Computed values

Y2GaAlO6 [P-6m2] by DFT (PBEsol) → effective mass of electrons 0.44 m₀
Li$_{2}$BiAsF$_{12}$ [P-1, No. 2], under uniaxial strain of +1% in the [001] direction, other dimensions fixed by DFT (PBE) → effective mass of electrons 2.01 m₀
beta-PbO [Pbcm, No. 57], applied [001]–[100] shear of +2.25% by PBE+D3(BJ) → effective mass of electrons 0.31 m₀
InBN2 [P3m1] by vdW-DF → effective mass of electrons 0.14 m₀
MgZnSc$_{4}$O$_{8}$ [F-43m, No. 216], fixed MgZnIn$_{4}$O$_{8}$ cell by r2SCAN meta-GGA → effective mass of electrons 0.53 m₀
AsTaF$_{8}$ [Cmmm, No. 65] by PBE+D3(BJ) (remark: doubtful: the result may have an error that comes from the set-up or the analysis) → effective mass of electrons 1.81 m₀
TiO2 [Pnma], +3% biaxial strain in the (001) plane by DFT (PBE) → effective mass of electrons 0.93 m₀ [lab value: unstrained TiO2 (anatase, I41/amd): electron mass = 1 m_e (approximate)]
InAlN2 [P3m1], +1.5% biaxial strain in the (0001) plane by AM05 → effective mass of electrons 0.14 m₀
KO$_{3}$Br [R3m, No. 160] by DFT (PBEsol) → effective mass of electrons 0.85 m₀
Hf$_{3}$SnO$_{8}$ [I-42m, No. 121] by DFT (PBE) → effective mass of electrons 0.67 m₀
SnSi4C5 [P3m1], -0.75% biaxial strain in the (0001) plane by GFN1-xTB (tight binding) → effective mass of electrons 0.59 m₀
ordered Hf$_{0.25}$Ti$_{0.75}$O$_{2}$ [C2/m, No. 12], applied [001]–[010] shear of +2.4% by GFN1-xTB (tight binding) (remark: doubtful) → effective mass of electrons 1.31 m₀
Pb$_{2}$TiSnO$_{6}$ [Amm2, No. 38], applied [001]–[010] shear of +4.5% by PBEsol+U → effective mass of electrons 0.42 m₀
ordered MoSe$_{0.25}$S$_{1.75}$ [Cm, No. 8], (001) in-plane biaxial strain of +1.5% by PBE+D3(BJ) (remark: doubtful) → effective mass of electrons 0.63 m₀
Mg$_{2}$ZnO$_{3}$ [P-6m2, No. 187] by r2SCAN meta-GGA → effective mass of electrons 0.33 m₀
ordered In$_{0.5}$Ga$_{0.5}$S, two-dimensional (2D) nanosheet, -2% equibiaxial in-plane strain by WC → effective mass of electrons 0.22 m₀
SrZrO$_{3}$ [Pm-3m, No. 221], 20 GPa by DFT (PBEsol) → effective mass of electrons 0.45 m₀
BaPbSr$_{2}$Hf$_{4}$O$_{12}$ [I4/mmm, No. 139], (001)-plane biaxial strain: +1%, cell clamped out of plane by DFT (PBE) → effective mass of electrons 0.83 m₀
ScGa$_{4}$Al$_{3}$N$_{8}$ [Pm, No. 6], under uniaxial strain of -3% in the [100] direction, other dimensions fixed by mBJ → effective mass of electrons 0.32 m₀
TiSiC$_{2}$ [P6$_{3}$mc, No. 186], (0001) in-plane biaxial strain of -1.5% by DFT-LDA → effective mass of electrons 0.33 m₀
ZrSSe, sheet, -1.6% biaxial strain in its plane by DFT (PBEsol) → effective mass of electrons 0.34 m₀
ordered Sc$_{0.5}$In$_{0.5}$N [P3m1, No. 156] by DFT (PBEsol) → effective mass of electrons 0.20 m₀
ordered Ga$_{0.2}$Al$_{0.8}$Sb [Cm, No. 8], (100) in-plane biaxial strain of +1.2% by DFT (PBE) → effective mass of electrons 0.05 m₀
HfZrSn$_{2}$S$_{8}$ [P3m1, No. 156], (0001) in-plane biaxial strain of +1.6% by GLLB-SC → effective mass of electrons 0.64 m₀
GeSi3O8 [C2], +0.8% biaxial strain in the (001) plane by PBE+D3(BJ) → effective mass of electrons 0.58 m₀
Li2BiSbO6 [R3], on the lattice of Li2BiAsO6 by DFT (PBE) → effective mass of electrons 0.46 m₀
LuZn$_{3}$PAs$_{2}$ [P-6m2, No. 187], +0.5% [0001] uniaxial strain by DFT-LDA → effective mass of electrons 0.09 m₀
GaAlPAs [Pmm2, No. 25], -2.4% [010] uniaxial strain by rSCAN → effective mass of electrons 0.35 m₀
3R-MoSe2 [R3m] by DFT-LDA → effective mass of electrons 0.53 m₀ [lab value: MoSe2 (P63/mmc): electron mass = 0.8 m_e (monolayer)]
ZrSiC2 [P63mc], -1.5% uniaxial strain along [0001] by optB88-vdW → effective mass of electrons 0.50 m₀
NaScHf2O6 [Amm2] by r2SCAN meta-GGA → effective mass of electrons 0.71 m₀
Li$_{2}$SiO$_{3}$ [Cmc2$_{1}$, No. 36], (100) in-plane biaxial strain of -0.8% by DFT-LDA → effective mass of electrons 0.57 m₀